Calculated properties

| compound | symmetry | method | result |
|---|---|---|---|
| Zn$_5$Ni$_5$La$_2$ | Pmmm | DFT (r2SCAN) | mean Bader effective charge Q$_B$ of La 1.40 e; mean Bader effective charge Q$_B$ of Ni -0.45 e; mean Bader effective charge Q$_B$ of Zn -0.11 e |
| InBiSe$_3$ | Cmc2$_1$ | r2SCAN+rVV10 | mean Bader effective charge Q$_B$ of Bi 1.12 e; mean Bader effective charge Q$_B$ of In 1.17 e; mean Bader effective charge Q$_B$ of Se -0.76 e |
| GeSi2Se6 | C2/c | r2SCAN+rVV10 | mean Bader effective charge Q$_B$ of Ge 1.01 e; mean Bader effective charge Q$_B$ of Si 2.18 e; mean Bader effective charge Q$_B$ of Se -0.89 e |
| C14H13N3O7 | P-1 | r2SCAN+rVV10 | mean Bader effective charge Q$_B$ of C 0.23 e; mean Bader effective charge Q$_B$ of H 0.23 e; mean Bader effective charge Q$_B$ of O -0.81 e; mean Bader effective charge Q$_B$ of N -0.16 e |